When SrAc2S2H4 (I4/mmm, tetragonal) is calculated with HSEsol, the computed Eg^dir is 2.743 eV. We ran hybrid DFT (HSE06) on a Ni_{Pd} center (next to 6 Pd and 8 Sc) in Sc4RhPd3 (P4/mmm, tetragonal) (1 in 12) and found that its substitutional energy is 1.12 eV. When a (100) slab of Sc4FeCo3 (I4/mmm, tetragonal) (4.3 Å film) is calculated with PBEsol+SOC, the near-Fermi-level density of states (DOS, window half-width ≈ 0.2 eV) is 1.268 states/eV per atom, the highest spin magnetic moment among all atomic sites is 2.110 Bohr magnetons and the maximum absolute local orbital moment is 0.070 Bohr magnetons. We ran hybrid DFT (HSE06) on AgAu3In4O8 (R-3m, rhombohedral) and found that its mh* (harmonic average over directions) is 0.494 mₑ and its energy of mixing ΔE_mix (reference states: AgInO2 and AuInO2, both in space group R-3m) is -11.15 meV atom⁻¹. We ran hybrid DFT (HSE06) on the (001) surface of IrInO4 (P2/c) (10.6 Å film) (remark: doubtful) and found that its computed Eg^dir is 0.452 eV. When AgBi2O3F (P2_1/m, monoclinic) is calculated with SevenNet-l3i5+D3(BJ) (machine-learned potential), the formation energy is -1.27 eV per atom. When the (010) surface of Bi4SeTe5 (C2/m) (4.3 Å film) is calculated with DFT (LDA), the electron affinity is 4.75 eV. We ran BEEF-vdW on a neutral Te-on-Sn antisite (site 1 of 2) in PbSn2HgTe4 (P2/m) (32-atom cell, from the pure elements) (remark: doubtful: it includes the strain energy of another functional's geometry) and found that its formation enthalpy is 0.80 eV. We ran DFT (LDA) on InGaNAs (Pmc2_1, orthorhombic) and found that its computed occupied-unoccupied gap is 0.000 eV. We ran DFT (PBEsol) on a Zr_{Hf}^× center in ordered Hf0.75Zr0.25C (Pm-3m, cubic) (64-atom cell) (remark: doubtful: the k-mesh, or the interpolation on it, may be too coarse) and found that its near-Fermi-level density of states (DOS, window half-width ≈ 0.4 eV) is 0.098 states/eV per atom. When a (010) slab of Sc2TiO5 (Cmcm, orthorhombic) (10.2 Å film) is calculated with PBEsol+U (remark: doubtful: it includes the strain energy of another functional's geometry), the surface energy γ is 1.19 J/m^2. We ran hybrid DFT (HSE06) on a V_{La}^× center in SrLaAuGe (F-43m, cubic) (32-atom cell) and found that its near-Fermi-level density of states (DOS, window half-width ≈ 0.4 eV) is 0.307 states/eV per atom. We ran DFT (r2SCAN) on an Al_{Ga} center in Ti4GaSn (P-6m2, hexagonal) (1 in 6) and found that its substitutional energy is 0.25 eV. We ran rev-vdW-DF2 on V2MoRuCN (C2, monoclinic) and found that its computed energy band gap is 0.00 eV. When a Sn_{Pb} center in SrCaPb (Pnma, orthorhombic) (1 in 8) is calculated with DFT (PBEsol), the computed largest energy gap near the Fermi level is 0.237 eV and the computed occupied-unoccupied gap is 0.237 eV. We ran hybrid DFT (HSE06) on a freestanding sheet of HgTeCl and found that its computed largest energy gap near the Fermi level is 2.114 eV and its computed occupied-unoccupied gap is 2.114 eV. When a (11-20) slab of EuCdPb (P6_3mc, hexagonal) (5.0 Å film) is calculated with DFT (r2SCAN), the magnetization M is 2.33 μ_B/atom. When a (100) slab of Cd2ZnTe3 (C2, monoclinic) (6.7 Å film) is calculated with GAM, the computed energy band gap is 1.55 eV. We ran hybrid DFT (HSE06) on a freestanding sheet of CrSb3S8 (R-3m, rhombohedral) (1 layer) and found that its computed energy band gap is 0.00 eV. We ran r2SCAN+rVV10 on P2WO8 (P-3m1, trigonal) (remark: doubtful) and found that its mh* (harmonic average over directions) is 5.981 mₑ. When a (010) slab of WIrRh (P2_1/m, monoclinic) (8.7 Å film) is calculated with DFT (PBEsol), the surface energy γ is 2.91 J/m^2. We ran DFT (r2SCAN) on a neutral Cu-on-Y antisite in YAgCuIn (F-43m) (32-atom cell) and found that its near-Fermi-level density of states (DOS, window half-width ≈ 0.4 eV) is 0.377 states/eV per atom. When a Sc_{Zr} center (site 1 of 2) in ZrCuGa (P-6m2, hexagonal) (1 in 12) is calculated with r2SCAN+SOC, the near-Fermi-level density of states (DOS, window half-width ≈ 0.4 eV) is 0.416 states/eV per atom. We ran PET-MAD-S 1.6 (machine-learned potential) on ordered SnS0.2Se0.8 (I4/mmm, tetragonal) and found that its V/N is 26.9 Å3/atom.